Calculated properties

rhombohedral Al1 As1 O3 (R3m), under 1.5 GPa pressure
functional: PW91
directionally averaged hole effective mass (harmonic mean): 1.443 m_e